Relaxed structures from a DFT study of S on As's site next to a vacancy of As in GaAs (F-43m)

They can include metastable forms and reference structures, such as a clean host or a free molecule. Learned potentials proposed many of the starting structures, and made any amorphous part.

A periodic cell (As106Ga108S, charge +2), relaxed in HSE06:
215
Lattice="0 0 -17.0037 17.0042 0 0 0 -17.0043 0" pbc="T T T"
Ga 14.182 -14.181 -16.999
Ga 11.341 -11.358 -16.996
Ga 0 -11.333 -17.001
Ga 5.667 -11.347 -16.999
Ga 8.542 -8.542 -16.978
Ga 14.163 -8.515 -16.999
Ga 11.36 -5.682 -16.99
Ga 16.979 -5.693 -16.951
Ga 5.627 -0.029 -16.976
Ga 5.944 -5.95 -16.732
As 4.171 -1.586 -15.779
As 1.444 -4.235 -15.665
As 1.437 -15.621 -15.617
As 7.065 -15.606 -15.592
As 12.756 -15.592 -15.59
As 4.25 -12.759 -15.585
As 9.91 -12.77 -15.587
As 15.595 -12.76 -15.589
As 1.414 -9.918 -15.582
As 7.088 -9.934 -15.582
As 12.752 -9.934 -15.583
As 4.214 -7.116 -15.553
As 9.936 -7.095 -15.578
As 15.557 -7.103 -15.566
As 12.759 -4.253 -15.58
As 7.12 -4.223 -15.558
As 9.919 -1.416 -15.583
As 15.604 -1.438 -15.61
Ga 2.842 -0.101 -14.256
Ga 0.004 -14.192 -14.184
Ga 5.661 -14.185 -14.169
Ga 11.336 -14.178 -14.168
Ga 8.506 -11.353 -14.158
Ga 2.832 -11.341 -14.172
Ga 14.175 -11.347 -14.164
Ga 11.347 -8.519 -14.153
Ga 16.997 -8.506 -14.163
Ga 14.163 -5.673 -14.152
Ga 2.807 -5.63 -14.171
Ga 0.033 -2.84 -14.197
Ga 5.605 -2.824 -14.204
Ga 11.342 -2.835 -14.169
Ga 8.49 -0.005 -14.171
Ga 14.184 0.001 -14.183
Ga 5.687 -8.535 -14.137
Ga 8.538 -5.693 -14.136
As 4.234 -15.64 -12.807
As 9.913 -15.595 -12.758
As 15.592 -15.593 -12.759
As 1.418 -12.767 -12.765
As 7.076 -12.765 -12.751
As 12.751 -12.759 -12.753
As 1.416 -7.081 -12.763
As 4.248 -4.255 -12.755
As 15.607 -4.253 -12.774
As 1.425 -1.43 -12.767
As 7.056 -1.429 -12.784
As 12.765 -1.418 -12.764
As 4.244 -9.931 -12.742
As 9.916 -9.927 -12.745
As 15.589 -9.926 -12.746
As 7.088 -7.091 -12.74
As 12.751 -7.09 -12.736
As 9.93 -4.247 -12.741
Ga 2.836 -14.195 -11.362
Ga 5.659 -0.005 -11.353
Ga 8.502 -14.175 -11.336
Ga 14.172 -14.173 -11.339
Ga 0.005 -11.344 -11.335
Ga 5.669 -11.346 -11.326
Ga 11.339 -11.341 -11.33
Ga 2.833 -8.496 -11.336
Ga 8.506 -8.513 -11.32
Ga 14.176 -8.506 -11.325
Ga 0.002 -5.668 -11.339
Ga 5.665 -5.671 -11.331
Ga 11.338 -5.675 -11.317
Ga 2.833 -2.839 -11.336
Ga 8.483 -2.836 -11.349
Ga 14.184 -2.837 -11.35
Ga 0.008 -0.003 -11.347
Ga 11.338 -0.003 -11.344
As 1.417 -15.588 -9.927
As 7.073 -15.592 -9.93
As 12.75 -15.588 -9.925
As 4.239 -12.756 -9.92
As 9.915 -12.754 -9.919
As 15.587 -12.753 -9.92
As 1.419 -9.915 -9.915
As 7.076 -9.92 -9.908
As 12.752 -9.919 -9.914
As 4.248 -7.084 -9.915
As 9.911 -7.085 -9.904
As 15.596 -7.082 -9.914
As 1.416 -4.251 -9.921
As 7.079 -4.251 -9.919
As 12.766 -4.25 -9.92
As 4.248 -1.417 -9.925
As 9.908 -1.419 -9.932
As 15.592 -1.417 -9.929
Ga 8.497 -16.999 -8.511
Ga 14.172 -17.002 -8.514
Ga 0.004 -14.164 -8.508
Ga 5.668 -14.165 -8.51
Ga 11.337 -14.168 -8.507
Ga 2.835 -11.318 -8.48
Ga 8.502 -11.336 -8.499
Ga 14.172 -11.334 -8.501
Ga 0.008 -8.495 -8.49
Ga 5.66 -8.5 -8.49
Ga 11.336 -8.502 -8.496
Ga 2.83 -5.665 -8.504
Ga 8.488 -5.667 -8.492
Ga 14.18 -5.666 -8.495
Ga 5.664 -2.831 -8.51
Ga 11.338 -2.829 -8.514
Ga 17.002 -2.834 -8.51
Ga 2.833 0 -8.514
As 4.24 -15.581 -7.093
As 9.912 -15.582 -7.093
As 15.582 -15.577 -7.096
As 1.417 -12.752 -7.076
As 7.075 -12.746 -7.085
As 12.749 -12.747 -7.087
As 9.914 -9.914 -7.08
As 15.59 -9.913 -7.083
As 1.424 -7.062 -7.061
As 7.066 -7.077 -7.065
As 12.757 -7.082 -7.084
As 9.923 -4.253 -7.089
As 4.25 -4.247 -7.088
As 15.6 -4.243 -7.074
As 1.409 -1.409 -7.094
As 7.075 -1.415 -7.084
As 12.755 -1.412 -7.092
As 4.236 -9.872 -7.037
Ga 5.671 -16.975 -5.684
Ga 11.339 -16.992 -5.683
Ga 16.992 -16.997 -5.688
Ga 2.836 -14.171 -5.661
Ga 8.501 -14.16 -5.676
Ga 14.171 -14.158 -5.674
Ga 0.007 -11.321 -5.667
Ga 5.66 -11.326 -5.667
Ga 11.334 -11.331 -5.667
Ga 8.493 -8.501 -5.665
Ga 14.174 -8.499 -5.666
Ga 5.629 -5.674 -5.654
Ga 11.342 -5.668 -5.668
Ga 2.812 -2.846 -5.699
Ga 8.523 -2.812 -5.687
Ga 14.167 -2.834 -5.674
Ga 2.834 -8.421 -5.586
Ga 0.002 -5.659 -5.642
As 7.082 -15.581 -4.251
As 12.743 -15.569 -4.261
As 9.908 -12.741 -4.251
As 15.589 -12.739 -4.256
As 9.922 -7.087 -4.253
As 7.104 -4.281 -4.26
As 12.759 -4.249 -4.253
As 4.192 -1.403 -4.258
As 9.93 -1.411 -4.256
As 15.566 -1.381 -4.257
As 1.393 -15.592 -4.249
As 4.246 -12.751 -4.249
As 1.424 -9.9 -4.237
As 7.066 -9.902 -4.244
As 12.756 -9.915 -4.249
As 15.589 -7.076 -4.242
As 1.426 -4.202 -4.206
As 4.211 -6.93 -4.096
Ga 5.878 -2.609 -3.043
Ga 8.527 -16.982 -2.854
Ga 16.961 -2.799 -2.855
Ga 2.799 -16.983 -2.818
Ga 14.142 -16.987 -2.84
Ga 5.652 -14.177 -2.838
Ga 11.333 -14.154 -2.839
Ga 16.999 -14.15 -2.837
Ga 2.831 -11.335 -2.833
Ga 8.484 -11.333 -2.831
Ga 14.181 -11.323 -2.831
Ga 0.017 -8.475 -2.833
Ga 5.628 -8.494 -2.838
Ga 11.346 -8.498 -2.831
Ga 8.552 -5.655 -2.818
Ga 14.183 -5.65 -2.83
Ga 11.354 -2.824 -2.845
Ga 2.828 -5.409 -2.585
S 1.415 -1.444 -1.452
As 4.235 -15.606 -1.403
As 9.923 -15.581 -1.413
As 15.598 -15.599 -1.441
As 7.072 -12.764 -1.417
As 12.77 -12.758 -1.418
As 1.415 -12.748 -1.417
As 4.251 -9.926 -1.412
As 9.933 -9.936 -1.422
As 15.603 -9.902 -1.412
As 7.127 -7.121 -1.449
As 12.768 -7.082 -1.417
As 1.425 -7.042 -1.381
As 9.961 -4.254 -1.415
As 15.609 -4.239 -1.397
As 7.111 -1.399 -1.379
As 12.752 -1.412 -1.417
Ga 2.978 -3.257 -0.413
Ga 2.831 -14.161 -0.003
Ga 8.486 -14.182 0
Ga 2.821 -8.521 -0.016
Ga 8.552 -2.853 -0.012
Ga 14.16 -2.839 -0.006
Ga 11.336 0 0.001
Ga 16.997 -0.004 -0.011

A periodic cell (As106Ga108S, charge +2), relaxed in HSE06:
215
Lattice="0 0 -17.0037 17.0042 0 0 0 -17.0043 0" pbc="T T T"
Ga 8.534 -14.208 -16.978
Ga 0.012 -11.299 -16.997
Ga 11.339 -11.335 -17
Ga 5.719 -5.644 -16.978
Ga 8.518 -2.828 -16.998
Ga 5.679 -0.026 -16.989
Ga 11.353 -0.003 -16.996
Ga 5.938 -11.614 -16.721
As 1.571 -9.881 -15.743
As 1.413 -15.592 -15.584
As 7.092 -15.606 -15.576
As 12.766 -15.58 -15.586
As 9.93 -12.758 -15.58
As 15.605 -12.736 -15.594
As 7.117 -9.884 -15.555
As 12.755 -9.918 -15.587
As 4.285 -7.095 -15.63
As 9.907 -7.086 -15.59
As 15.609 -7.094 -15.609
As 1.425 -4.255 -15.596
As 12.757 -4.262 -15.589
As 7.104 -4.223 -15.568
As 4.249 -1.434 -15.589
As 9.934 -1.416 -15.581
As 15.587 -1.423 -15.589
As 4.217 -12.798 -15.55
Ga 0.08 -8.505 -14.251
Ga 0 -14.163 -14.17
Ga 11.35 -14.175 -14.159
Ga 2.827 -11.297 -14.178
Ga 14.181 -11.33 -14.171
Ga 5.649 -8.491 -14.15
Ga 11.335 -8.503 -14.175
Ga 2.833 -5.687 -14.196
Ga 8.507 -5.663 -14.165
Ga 14.181 -5.678 -14.177
Ga 0 -2.839 -14.173
Ga 5.671 -2.829 -14.156
Ga 11.345 -2.842 -14.165
Ga 2.835 -0.011 -14.173
Ga 8.517 -0.013 -14.152
Ga 14.174 -0.002 -14.169
Ga 5.692 -14.212 -14.129
Ga 8.533 -11.357 -14.136
As 15.59 -15.583 -12.757
As 1.422 -12.736 -12.769
As 12.762 -12.746 -12.752
As 15.634 -9.906 -12.8
As 1.429 -7.094 -12.771
As 7.088 -7.084 -12.754
As 12.755 -7.089 -12.756
As 4.254 -4.269 -12.77
As 15.587 -4.256 -12.759
As 1.417 -1.422 -12.756
As 12.756 -1.417 -12.752
As 4.244 -15.603 -12.735
As 9.925 -15.586 -12.744
As 7.088 -12.758 -12.738
As 4.254 -9.921 -12.745
As 9.928 -9.914 -12.74
As 9.923 -4.255 -12.745
As 7.087 -1.417 -12.737
Ga 14.19 -8.505 -11.354
Ga -0.001 -5.677 -11.351
Ga 2.835 -14.153 -11.339
Ga 8.511 -14.176 -11.318
Ga 14.171 -14.172 -11.336
Ga -0.001 -11.33 -11.345
Ga 5.671 -11.337 -11.325
Ga 11.344 -11.339 -11.326
Ga 2.834 -8.501 -11.337
Ga 8.498 -8.502 -11.33
Ga 5.669 -5.67 -11.338
Ga 11.335 -5.675 -11.327
Ga 2.835 -2.847 -11.349
Ga 8.506 -2.841 -11.325
Ga 14.169 -2.838 -11.338
Ga -0.001 0 -11.341
Ga 5.674 -0.007 -11.313
Ga 11.34 -0.005 -11.33
As 1.415 -15.578 -9.93
As 7.082 -15.58 -9.901
As 12.751 -15.585 -9.917
As 4.249 -12.741 -9.907
As 9.919 -12.746 -9.906
As 15.585 -12.745 -9.925
As 1.417 -9.916 -9.92
As 7.085 -9.919 -9.912
As 12.75 -9.909 -9.915
As 4.249 -7.085 -9.923
As 9.905 -7.088 -9.904
As 15.594 -7.087 -9.919
As 1.411 -4.255 -9.932
As 7.08 -4.261 -9.911
As 12.75 -4.252 -9.918
As 4.248 -1.435 -9.914
As 9.917 -1.417 -9.912
As 15.583 -1.415 -9.925
Ga 5.666 -14.156 -8.489
Ga 11.334 -14.172 -8.496
Ga 16.994 -14.171 -8.512
Ga 2.828 -11.322 -8.494
Ga 8.501 -11.33 -8.486
Ga 14.16 -11.338 -8.506
Ga 0.005 -8.506 -8.501
Ga 5.663 -8.5 -8.511
Ga 11.309 -8.506 -8.477
Ga 2.829 -5.665 -8.521
Ga 8.486 -5.674 -8.48
Ga 14.162 -5.674 -8.507
Ga 5.671 -2.848 -8.49
Ga 11.331 -2.837 -8.499
Ga 16.996 -2.837 -8.514
Ga 2.827 0.001 -8.517
Ga 8.502 -0.001 -8.494
Ga 14.164 -0.002 -8.504
As 4.253 -15.593 -7.091
As 9.912 -15.583 -7.076
As 15.578 -15.582 -7.089
As 1.415 -12.752 -7.09
As 7.077 -12.735 -7.065
As 12.74 -12.743 -7.08
As 4.263 -9.905 -7.065
As 15.577 -9.91 -7.09
As 1.417 -7.063 -7.079
As 7.053 -7.107 -7.05
As 12.743 -7.087 -7.083
As 4.225 -4.264 -7.073
As 9.911 -4.257 -7.079
As 15.574 -4.248 -7.095
As 1.405 -1.408 -7.102
As 7.08 -1.422 -7.08
As 12.745 -1.416 -7.083
As 9.863 -9.904 -7.031
Ga 2.812 -14.197 -5.69
Ga 8.499 -14.16 -5.663
Ga 14.159 -14.167 -5.672
Ga 11.317 -11.329 -5.662
Ga 16.986 -11.341 -5.697
Ga 2.848 -8.469 -5.688
Ga 14.157 -8.502 -5.667
Ga 5.655 -5.662 -5.663
Ga 11.323 -5.678 -5.664
Ga 16.982 -5.657 -5.675
Ga 2.826 -2.808 -5.685
Ga 8.487 -2.849 -5.668
Ga 14.156 -2.838 -5.669
Ga 5.668 -0.002 -5.667
Ga 11.326 -0.004 -5.664
Ga 16.987 -0.005 -5.68
Ga 5.694 -11.297 -5.638
Ga 8.414 -8.512 -5.566
As 1.41 -15.6 -4.256
As 7.087 -15.589 -4.251
As 4.287 -12.782 -4.268
As 15.586 -12.745 -4.252
As 1.408 -9.862 -4.264
As 12.745 -9.918 -4.25
As 15.576 -7.079 -4.259
As 12.741 -4.258 -4.251
As 1.409 -4.231 -4.286
As 4.249 -1.418 -4.256
As 15.578 -1.421 -4.255
As 12.738 -15.578 -4.248
As 9.886 -12.726 -4.238
S 4.214 -7.084 -4.224
As 9.903 -7.095 -4.237
As 7.06 -4.269 -4.23
As 9.906 -1.43 -4.249
As 6.89 -9.84 -4.08
Ga 2.621 -11.55 -3.059
Ga 16.983 -14.194 -2.855
Ga 2.81 -5.626 -2.869
Ga 5.654 -14.222 -2.814
Ga 11.321 -14.153 -2.831
Ga 8.466 -11.275 -2.843
Ga 14.16 -11.334 -2.837
Ga 11.335 -8.503 -2.828
Ga 16.972 -8.481 -2.821
Ga 8.473 -5.702 -2.828
Ga 14.16 -5.668 -2.833
Ga 5.66 -2.826 -2.828
Ga 11.321 -2.85 -2.831
Ga 16.996 -2.833 -2.833
Ga 2.821 -0.02 -2.843
Ga 8.501 -0.007 -2.832
Ga 14.156 -0.003 -2.839
Ga 5.253 -8.645 -2.41
As 1.461 -7.096 -1.465
As 4.251 -15.631 -1.413
As 9.929 -15.6 -1.42
As 15.581 -15.593 -1.414
As 1.406 -12.775 -1.386
As 7.112 -12.79 -1.444
As 12.751 -12.749 -1.417
As 9.915 -9.918 -1.412
As 15.582 -9.919 -1.42
As 7.006 -7.113 -1.432
As 12.749 -7.086 -1.416
As 4.269 -4.275 -1.428
As 9.896 -4.272 -1.415
As 15.596 -4.265 -1.424
As 1.413 -1.425 -1.418
As 7.09 -1.424 -1.415
As 12.75 -1.432 -1.418
Ga 3.084 -8.499 -0.262
Ga 2.848 -14.222 -0.012
Ga 14.178 -14.158 0
Ga 8.499 -8.477 -0.037
Ga 14.166 -8.5 -0.002
Ga 0.024 -5.672 -0.008
Ga 11.331 -5.672 0.001
Ga 2.836 -2.849 -0.017
Ga 14.175 -2.846 -0.001
Ga 17.002 -0.008 0.001

A periodic cell (As106Ga108S, charge +1, net moment 1 μB), relaxed in HSE06:
215
Lattice="0 0 -17.0037 17.0042 0 0 0 -17.0043 0" pbc="T T T"
Ga 8.535 -14.201 -16.983
Ga 0.005 -11.296 -16.998
Ga 11.339 -11.334 -17.001
Ga 8.533 -8.475 -16.967
Ga 5.705 -5.678 -16.978
Ga 8.509 -2.838 -17
Ga 5.681 -0.015 -16.997
Ga 11.352 -0.009 -17.001
As 4.304 -12.658 -15.685
As 1.533 -9.88 -15.708
As 1.438 -15.567 -15.598
As 7.093 -15.595 -15.584
As 12.766 -15.585 -15.588
As 9.936 -12.76 -15.578
As 15.606 -12.739 -15.593
As 12.761 -9.919 -15.585
As 4.277 -7.101 -15.599
As 9.948 -7.071 -15.562
As 15.611 -7.084 -15.61
As 1.43 -4.255 -15.597
As 7.096 -4.239 -15.574
As 12.762 -4.248 -15.593
As 4.254 -1.432 -15.597
As 9.927 -1.418 -15.586
As 15.6 -1.411 -15.594
As 7.14 -9.908 -15.547
Ga 2.847 -16.998 -14.183
Ga 14.182 -17.002 -14.172
Ga 0.017 -14.158 -14.175
Ga 11.351 -14.174 -14.161
Ga 5.685 -14.124 -14.218
Ga 2.864 -11.311 -14.219
Ga 14.183 -11.331 -14.169
Ga 0.06 -8.499 -14.232
Ga 5.688 -8.504 -14.16
Ga 11.354 -8.504 -14.156
Ga 2.832 -5.683 -14.181
Ga 8.513 -5.661 -14.161
Ga 14.182 -5.67 -14.18
Ga 0.009 -2.832 -14.178
Ga 5.673 -2.831 -14.164
Ga 11.345 -2.835 -14.167
Ga 8.51 -0.006 -14.16
Ga 8.533 -11.355 -14.141
As 4.264 -15.552 -12.787
As 15.599 -15.577 -12.762
As 1.445 -12.727 -12.787
As 4.261 -9.917 -12.759
As 15.624 -9.906 -12.785
As 1.425 -7.091 -12.761
As 4.256 -4.261 -12.763
As 15.591 -4.247 -12.763
As 1.425 -1.408 -12.766
As 12.759 -1.412 -12.755
As 9.924 -15.586 -12.747
As 7.09 -12.753 -12.746
As 12.764 -12.746 -12.748
As 9.936 -9.916 -12.737
As 7.096 -7.081 -12.748
As 12.767 -7.081 -12.746
As 9.926 -4.248 -12.743
As 7.087 -1.415 -12.742
Ga 2.847 -14.147 -11.353
Ga 0.019 -11.327 -11.355
Ga 2.838 -2.832 -11.352
Ga 0.006 -16.998 -11.345
Ga 5.671 -16.978 -11.348
Ga 8.505 -14.172 -11.325
Ga 14.179 -14.168 -11.338
Ga 5.673 -11.33 -11.334
Ga 11.346 -11.335 -11.321
Ga 2.845 -8.503 -11.342
Ga 8.506 -8.503 -11.329
Ga 14.187 -8.503 -11.339
Ga 5.673 -5.669 -11.336
Ga 11.334 -5.672 -11.323
Ga 17.001 -5.67 -11.349
Ga 8.505 -2.837 -11.324
Ga 14.171 -2.833 -11.339
Ga 11.34 -0.001 -11.333
As 1.425 -15.569 -9.938
As 7.083 -15.579 -9.904
As 12.756 -15.581 -9.921
As 4.254 -12.736 -9.909
As 9.916 -12.745 -9.907
As 15.599 -12.74 -9.933
As 1.426 -9.913 -9.92
As 7.087 -9.917 -9.913
As 12.748 -9.907 -9.902
As 4.252 -7.084 -9.921
As 9.905 -7.085 -9.898
As 15.592 -7.082 -9.916
As 7.083 -4.259 -9.909
As 1.41 -4.243 -9.939
As 12.751 -4.249 -9.917
As 4.254 -1.408 -9.934
As 9.919 -1.415 -9.913
As 15.587 -1.409 -9.928
Ga 2.832 -16.994 -8.522
Ga 0.001 -14.164 -8.515
Ga 5.669 -14.151 -8.489
Ga 11.336 -14.17 -8.501
Ga 2.842 -11.314 -8.487
Ga 8.498 -11.33 -8.483
Ga 14.174 -11.335 -8.509
Ga 0.008 -8.501 -8.506
Ga 5.668 -8.5 -8.503
Ga 11.298 -8.508 -8.464
Ga 2.827 -5.655 -8.528
Ga 8.478 -5.681 -8.468
Ga 14.158 -5.673 -8.502
Ga 5.669 -2.829 -8.509
Ga 11.329 -2.838 -8.496
Ga 16.996 -2.831 -8.514
Ga 8.501 -0.003 -8.494
Ga 14.166 0.001 -8.506
As 4.257 -15.591 -7.089
As 9.916 -15.585 -7.081
As 15.584 -15.577 -7.095
As 1.424 -12.747 -7.087
As 7.076 -12.733 -7.058
As 12.749 -12.741 -7.089
As 4.268 -9.897 -7.053
As 15.585 -9.906 -7.089
As 1.412 -7.057 -7.095
As 12.739 -7.088 -7.076
As 9.909 -4.261 -7.075
As 4.224 -4.238 -7.099
As 15.573 -4.244 -7.095
As 1.407 -1.4 -7.107
As 7.082 -1.427 -7.079
As 12.747 -1.416 -7.085
As 9.847 -9.903 -7.017
As 7.041 -7.102 -7.033
Ga 2.818 -14.195 -5.682
Ga 8.506 -14.162 -5.664
Ga 14.165 -14.163 -5.676
Ga -0.001 -11.328 -5.691
Ga 11.326 -11.328 -5.67
Ga 14.16 -8.5 -5.664
Ga 2.873 -8.416 -5.687
Ga 5.592 -5.67 -5.665
Ga 11.312 -5.685 -5.654
Ga 16.99 -5.651 -5.679
Ga 8.477 -2.867 -5.657
Ga 2.826 -2.803 -5.691
Ga 14.153 -2.839 -5.667
Ga 5.672 -0.004 -5.666
Ga 11.325 -0.008 -5.664
Ga 16.989 -0.001 -5.681
Ga 5.698 -11.293 -5.615
Ga 8.381 -8.525 -5.532
As 1.412 -15.6 -4.254
As 7.094 -15.592 -4.255
As 12.749 -15.586 -4.254
As 4.291 -12.786 -4.257
As 9.922 -12.746 -4.252
As 15.593 -12.739 -4.257
As 1.43 -9.84 -4.271
As 15.583 -7.076 -4.261
S 4.204 -7.045 -4.283
As 1.411 -4.225 -4.287
As 4.253 -1.42 -4.254
As 9.903 -1.439 -4.25
As 15.581 -1.421 -4.258
As 12.746 -9.917 -4.249
As 9.896 -7.112 -4.226
As 7.041 -4.298 -4.234
As 12.737 -4.263 -4.249
As 6.888 -9.874 -4.022
Ga 2.618 -11.546 -3.061
Ga 16.982 -14.192 -2.855
Ga 8.489 -11.33 -2.855
Ga 2.844 -5.647 -2.919
Ga 5.693 -14.205 -2.802
Ga 11.336 -14.167 -2.832
Ga 14.163 -11.335 -2.838
Ga 11.327 -8.518 -2.813
Ga 16.98 -8.481 -2.822
Ga 8.421 -5.765 -2.819
Ga 14.163 -5.67 -2.834
Ga 11.301 -2.87 -2.827
Ga -0.001 -2.83 -2.837
Ga 5.664 -2.838 -2.827
Ga 2.835 -0.012 -2.838
Ga 8.506 -0.008 -2.831
Ga 14.156 -0.013 -2.84
Ga 5.455 -9.188 -1.87
As 1.464 -7.078 -1.483
As 4.257 -15.61 -1.416
As 9.936 -15.602 -1.419
As 15.581 -15.597 -1.416
As 1.4 -12.77 -1.39
As 7.142 -12.796 -1.427
As 12.757 -12.752 -1.416
As 9.906 -9.927 -1.403
As 15.581 -9.914 -1.423
As 6.984 -7.206 -1.377
As 12.75 -7.086 -1.417
As 4.271 -4.294 -1.437
As 9.864 -4.304 -1.42
As 15.597 -4.258 -1.428
As 1.423 -1.424 -1.42
As 7.09 -1.425 -1.417
As 12.742 -1.443 -1.422
Ga 3.015 -8.489 -0.197
Ga 5.795 -11.245 -0.1
Ga 0.019 -16.999 -0.003
Ga 2.886 -14.165 -0.001
Ga 14.18 -14.161 0
Ga 14.168 -8.496 0.001
Ga 0.029 -5.667 -0.02
Ga 11.338 -5.664 0
Ga 2.848 -2.858 -0.024
Ga 14.184 -2.836 -0.004
